{"formula": "monoclinic Si2SSe3", "sg": "C2/m", "case": "C2/m atomic arrangement with 50% mixed pairs", "xc": "PET-MAD-S 1.6+D3(BJ) (machine-learned potential)", "highest zone-centre vibration of the computed cell [cm⁻¹]": 566.6, "energy relative to the Cm order [meV/atom]": -0.251}
{"formula": "orthorhombic BaPd2Si", "sg": "Pmmn", "xc": "r²SCAN", "formation energy [eV per atom]": -0.75}
{"formula": "tetragonal HfAu2", "sg": "I4/mmm", "xc": "RPA@r2SCAN", "remark": "doubtful: it includes the strain energy of another functional's geometry", "formation energy [eV per atom]": -0.53}
{"formula": "YbSb2O4I", "sg": "P4/mmm", "xc": "GGA-PBEsol", "remark": "4f levels left out", "theoretical band gap [eV]": 0.00}
{"formula": "Fe3Ge2", "sg": "R-3m", "case": "spins parallel", "xc": "GGA-PBEsol", "magnetic moment [μB per atom]": 0.97, "experimental value": "Fe1.5Ge (alloy, Ni2In type, P63/mmc): saturation moment per atom = 0.84 μB"}
{"formula": "SbGaO3", "sg": "Pm-3m", "xc": "mBJ", "remark": "doubtful", "hole mass (harmonic mean over directions) [m_e]": 0.442}
{"formula": "CsCuC2", "sg": "P4/mmm", "xc": "SevenNet-0 (machine-learned potential)", "formation energy [eV per atom]": 0.19}
{"formula": "Zr3NbSe8", "sg": "P-6m2", "xc": "MS-PBEl", "remark": "doubtful: it includes the strain energy of another functional's geometry", "formation energy [eV per atom]": -1.09}